{"compound": "gas-phase dissociation TiCpMe⁺ → TiCp + CH3⁺", "method": "ωB97M-V//ωB97X-D3(BJ)", "remark": "not checked against measurements; a ground state's spin is unsure", "dissociation energy at 0 K [eV]": 6.58}
{"compound": "trigonal tellurium", "space_group": "P3121", "system": "substitutional As dopant", "method": "DD-RSH-CAM + a hydrogenic model with r2SCAN's band mass", "remark": "an unsure finite-size correction; spin-orbit coupling matters here, and is left out; this method missed its lab check", "transition level above valence band (0/-1) [eV]": 0.00, "transition level below conduction band (0/-1) [eV]": 0.44}
{"compound": "W adatom on free-standing monolayer 2H-MoS2", "method": "r2SCAN+rVV10", "most stable charge with Fermi level in mid gap [e]": 0.00}
{"compound": "the gas-phase dissociative ionization e⁻ + TaOBr2 → TaBr2⁺ + O + 2 e⁻", "method": "ωB97M-V//ωB97X-D3(BJ)", "remark": "not checked against measurements", "thermochemical threshold energy at 0 K [eV]": 15.64}
{"compound": "tetragonal (P42/nmc) ZrO2 with Ge on 6.25% of the cation sites and uncompensated vacancies on 3.12% of the O sites", "system": "stress-free, one quasi-random Zr30Ge2O62 cell", "method": "r2SCAN+rVV10", "mean Born effective charge of Ge [e]": 2.91, "mean Born effective charge of Zr [e]": 5.44, "mean Born effective charge of O [e]": -2.73}
{"compound": "O_i in a melt-quenched a-InGaZnO4 model, dT/dt = -3 K/ps during the quench", "method": "HSE06 (relaxed in HSE06)", "remark": "a learned potential made the glass; not checked against measurements, and a related check on crystals missed", "standard deviation over sites of the effective correlation energy U [eV]": 0.38}
{"compound": "MoS2 monolayer on a polar CuInP2S6 monolayer", "system": "2×2 top layer, 1×1 polar bottom layer strained to fit, its intrinsic dipole pointing to MoS2 above its Cu side", "method": "rev-vdW-DF2", "remark": "not checked against measurements", "valence band offset (MoS2's edge minus the polar layer's) [eV]": 0.063, "valence band edge of MoS2 relative to the vacuum below the polar layer [eV]": -6.528, "conduction band offset (MoS2's edge minus the polar layer's) [eV]": 0.449, "conduction band edge of MoS2 relative to the vacuum below the polar layer [eV]": -4.770}
{"compound": "beta-silicon nitride", "space_group": "P63/m", "system": "Si antisite on the N site paired with a N vacancy, charge -3, spin 1/2, on the N site with 3 Si at a mean 1.74 Å and the N site with 3 Si at a mean 1.74 Å, about C1 symmetry, nucleus: Si with 4 N at 1.71 to 1.75 Å, 3.23 Å from the atom with the most spin", "method": "HSE06", "net spin on the atom (in its Voronoi cell) [electrons]": 0.017, "net s spin on the atom (in its PAW sphere) [electrons]": 0.005, "net p spin on the atom (in its PAW sphere) [electrons]": 0.007, "net d spin on the atom (in its PAW sphere) [electrons]": 0.002}
{"compound": "Ni4YP2", "space_group": "P42/mnm", "system": "r²SCAN geometry", "method": "LAK + Boltzmann transport with a constant mean free path", "remark": "the same calculation in r2SCAN missed its lab check", "ordinary weak-field Hall coefficient at 295 K (negative if electron-like) (field along a) [×10⁻¹⁰ m³/C]": 0.887, "ordinary weak-field Hall coefficient at 295 K (negative if electron-like) (field along c) [×10⁻¹⁰ m³/C]": 6.40, "ordinary weak-field Hall coefficient at 295 K (negative if electron-like) (averaged over directions) [×10⁻¹⁰ m³/C]": 2.73}
{"compound": "single Au adatom on Au(111) at +1.5% biaxial strain", "method": "RPBE", "remark": "the same calculation in r2SCAN+rVV10 missed its lab check on metal adatoms", "adsorption energy from the free atom (negative if bound) [eV]": -2.086}
{"compound": "Mo-doped Σ5 (001) twist grain boundary in fcc Rh", "system": "one solute per 0.72 nm² of boundary area", "method": "r2SCAN", "remark": "this method missed its lab check", "segregation energy from a substitutional site in bulk Rh (negative if bound) (most stable site) [eV]": -0.16}
{"compound": "α-aluminium oxide", "space_group": "R-3c", "system": "Al vacancy, charge -2, spin 1/2, about C1 symmetry, nucleus: O with 4 Al at 1.84 to 1.98 Å, 2.62 Å from the atom with the most spin", "method": "r2SCAN on HSE06 geometries", "quadrupole coupling eQVzz/h of ¹⁷O [MHz]": 2.02, "net spin on the atom (in its Voronoi cell) [electrons]": 0.021}
{"compound": "splitting of Al(CH3)F* into co-products AlF* and CH3* on the (321) face of molybdenum", "method": "rev-vdW-DF2", "remark": "this method missed its lab check", "activation barrier from the adsorbed reactant [eV]": 0.05}
{"compound": "the gas-phase dissociative electron attachment e⁻ + Rh(allyl)(CO)2 → Rh(CO)2⁻ + allyl", "method": "PBE0-D3(BJ)//ωB97X-D3(BJ)", "remark": "not checked against measurements", "thermochemical threshold energy at 0 K [eV]": 1.16}
{"compound": "monoclinic zirconium oxide", "system": "Os-for-Zr substitution, M_tot = 1 μ_B at q = -3, M_tot = 0 μ_B at q = -4, metastable state at q = -3", "method": "HISS", "remark": "one charge is never the lowest (negative U); this method missed its lab check", "transition level above valence band (-3/-4) [eV]": 4.95, "transition level below conduction band (-3/-4) [eV]": 1.19}
{"compound": "CF3⁺ + SnH2 + 2e⁻ fragmentation channel of gas-phase SnH2(CF3) under electron impact", "method": "PBE0-D3(BJ)//ωB97X-D3(BJ)", "remark": "not checked against measurements", "thermochemical threshold energy at 0 K [eV]": 10.70}
{"compound": "a-HfO2 with a surface OH coverage of 6.7 per nm²", "system": "reaction Ru(EtCp)2 → Ru(EtCp)* + EtCp* (Ru(EtCp)2 = bis(ethylcyclopentadienyl)ruthenium), surface cell area 1.19 nm², p = 10 Pa", "method": "transition-state theory on ωB97M-V//r2SCAN+rVV10", "remark": "r2SCAN+rVV10 missed its lab check on sticking probabilities; crowded by its periodic images; one patch of a glass that a learned potential made; the saddle may be that of another motion; with estimated vibrations", "log10 of the rate constant of the reaction from the adsorbed state in s⁻¹ (250 °C)": -18.7}
{"compound": "P2O5-SiO2 glass with an atomic ratio Si:P of 8:1 (model composition Si32P4O74)", "system": "one CH4 molecule", "method": "rev-vdW-DF2 on r2SCAN+rVV10 geometries", "remark": "not checked against measurements; the glass is a bond-switching model; in some cells the gas only turns or shifts at the saddle, or counted from a lower form of the glass, or one of the path's saddles is unconfirmed, so the barrier may be too low", "barrier to permeation (highest point of the easiest path through the glass, relative to the free gas, median over 5 cells) [eV]": 1.37, "barrier to diffusion (highest point of the easiest path through the glass, relative to the lowest site, median over 5 cells) [eV]": 1.63}
{"compound": "cleavage of the Si–O bond by H3PO4 in water for the Si(OH)3-OSiH3 cluster model of SiO2", "system": "3 added explicit waters, c(etchant) = 1 mol/L, along the associative path", "method": "ωB97M-V/SMD//B3LYP-D4", "remark": "this method missed its lab check", "electronic energy of the product complex relative to the separated reactants [kJ/mol]": -39.1}
{"compound": "gaseous Ti(tBu)Cl3", "method": "PBE0-D3(BJ)", "dipole moment [D]": 2.89, "HOMO energy [eV]": -7.56, "calculated HOMO-LUMO gap [eV]": 4.76, "zero-point energy [kJ/mol]": 326.2, "standard entropy at 298 K [J/(mol K)]": 455, "harmonic wavenumber of the strongest infrared band [cm-1]": 496}
{"compound": "reactant complex of the gas-phase reaction Al(CH3CH(CH3)O)(CH3)2 + SiF(OH)(OSiH3)2 → Al(OSiF(OSiH3)2)(CH3)2 + CH3CH(CH3)OH", "system": "singlet; second reactant: a molecular model of a silanol beside a fluoride; surface modeled: silica", "method": "r2SCAN-D4//ωB97X-D3(BJ)", "remark": "not checked against measurements", "enthalpy at 298 K relative to the separated reactants [kJ/mol]": -94.4}
{"compound": "the gas-phase dissociation C2HCl3 → CHClCCl + Cl", "system": "parent molecule: trichloroethylene", "method": "r2SCAN-D4//ωB97X-D3(BJ)", "remark": "not checked against measurements", "bond dissociation energy at 0 K [eV]": 3.66}
{"compound": "isolated system of one neutral helium atom and one neutral boron atom", "system": "lowest-energy state found, with respect to the isolated atoms", "method": "scalar-relativistic r2SCAN", "remark": "not checked against measurements", "interaction energy (0.25 Å apart) [eV]": 216.6, "interaction energy (0.3 Å apart) [eV]": 152.7, "interaction energy (0.35 Å apart) [eV]": 109.4, "interaction energy (0.4 Å apart) [eV]": 79.28, "interaction energy (0.45 Å apart) [eV]": 57.91, "interaction energy (0.5 Å apart) [eV]": 42.60}
{"compound": "gas-phase reaction Si(iPr)F3 → SiHF3 + propene", "method": "CCSD(T)//PBE0-D3(BJ)", "remark": "not checked against measurements", "activation enthalpy at 298 K (one step) [kJ/mol]": 357.9}